Calculated properties

Compound  Symmetry  System  Theory  Remark  Result  measured
W2MoS3Se3  -  ultrathin sheet  HSE03  doubtful  E_vac − E_VBM 5.63 eV  -
MgZn3S4  I-42m  -  PET-OMAD-S (machine-learned potential)  -  volume 20.0 A^3/atom  -
BaCaTi2O6  I-42m  -  DFT (PBEsol)  -  crystallographic density Dx 5.167 g/cc; mean nearest-neighbor separation 2.088 Å; lattice parameter a 5.490 Å; c-axis lattice parameter 7.871 Å; average Ba-site bond length (12 nearest neighbors) 2.767 Å  -
CuZr  Cmcm  -3% biaxial strain in the (100) plane  PET-OMat-S (machine-learned potential)  -  strain energy 12.38 meV/atom; mean biaxial stress (tension positive) -3.400 GPa  -
CdTiH3F3  Pmmm  -  SevenNet-l3i5 (machine-learned potential)  doubtful: it relaxed to a cell whose proportions differ from the given one's by over 8%  heat of formation -1.41 eV per atom  -
rhombohedral Sb2PAs  R3m, rhombohedral  -  SevenNet-l3i5 (machine-learned potential)  -  heat of formation 0.26 eV per atom  -
rhombohedral MnCoFe6  R-3m, rhombohedral  -  MACE-MPA-0 (machine-learned potential)  -  elastic modulus C44 80.87 GPa  -
Mg2TiSiO6  R3  +1% uniaxial strain along [0001]  rigid-ion Morse (force field)  without LO-TO splitting  maximum zone-center phonon frequency (no LO-TO splitting) 850 cm^-1  -
tetragonal CuSnO2  P4mm, tetragonal  -  SevenNet-l3i5 (machine-learned potential)  doubtful: it includes the strain energy of another functional's geometry  heat of formation -0.85 eV per atom  -
rhombohedral Mg4CuO5  R-3m, rhombohedral  -  DFT (PBE)  -  electronic density of states near the Fermi level (within about 0.2 eV) 0.422 states/eV per atom; spin polarization ratio near the Fermi energy -100 %; largest local magnetic moment (spin contribution) 0.622 μB  -
monoclinic ordered ZnS0.5Se0.5  P2_1/m, monoclinic  -  DFT (PBE)  -  mean first-shell distance ⟨R⟩ for the Zn site 2.826 Å  -
orthorhombic ordered Hf0.25Zr0.75O2  Amm2, orthorhombic  +0.5% uniaxial strain along [100]  PET-OMAD-S (machine-learned potential)  -  volume 11.0 A^3/atom  -
monoclinic ordered Sn2.5Ge1.5C  Cm, monoclinic  -  DFT (PBE)  -  volume 23.7 A^3/atom  -
trigonal In5SbSe2Te7  P3m1, trigonal  -  r²SCAN+D3(BJ)  -  crystallographic density Dx 6.407 g/cc; mean nearest-neighbor separation 2.895 Å; lattice parameter a 4.184 Å; c-axis lattice parameter 29.86 Å; average In-site bond length (6 nearest neighbors) 2.952 Å  -
monoclinic Li2CdSiO4  C2/m, monoclinic  +1.2% biaxial strain in the (001) plane  DFT (PBEsol)  -  hole effective mass mh* harmonically averaged over directions 1.299 m0; strain energy 1.621 meV/atom; mean biaxial stress (tension positive) 2.571 GPa  -
monoclinic W4Mo3  C2/m, monoclinic  +0.75% uniaxial strain along [001]  DFT (PBE)  -  electronic density of states near the Fermi level (within about 0.2 eV) 0.533 states/eV per atom  -
sillimanite (Al2SiO5)  -  -3% biaxial strain in the (100) plane  rigid-ion Morse (force field)  -  strain energy 19.17 meV/atom; mean biaxial stress (tension positive) -10.44 GPa  -
trigonal Sn5Ge3Si4  P3m1, trigonal  -  GFN1-xTB (tight binding)  -  K0 61 GPa  -
Sn2GeSiO8  Pm  +1.5% biaxial strain in the (001) plane  revTPSS  -  electron effective mass m* 0.22 m0  -
orthorhombic VNiGeSi  Pmn2_1, orthorhombic  -  PET-OMat-S (machine-learned potential)  -  volume 13.0 A^3/atom  -
BaSrGe2S6  P-6m2  on the lattice of BaSrHf2S6  DFT (PBEsol)  -  mean nearest-neighbor separation 2.602 Å; average Ge-site bond length (6 nearest neighbors) 2.413 Å  -
tetragonal Sn4ZnS5  I4/mmm, tetragonal  -  rev-vdW-DF2  doubtful: the gap is so narrow that the bands may be crossed or inverted  calculated band gap 0.08 eV  -
zinc-blende ZnTe  -  +1.6% uniaxial strain along [001]  DFT (PBE)  -  crystallographic density Dx 5.403 g/cc; mean nearest-neighbor separation 2.681 Å; shortest bond length from Te to its first coordination sphere 2.681 Å; longest Te–X distance (X = first-shell neighbor) 2.681 Å; avg. transverse strain εT -0.538 %  unstrained ZnTe (F-43m): density 5.51 g/cm³ (300 K)
monoclinic SnCSi2O8  C2, monoclinic  at 6 GPa  PBE0@PBE  -  calculated band gap 5.63 eV  -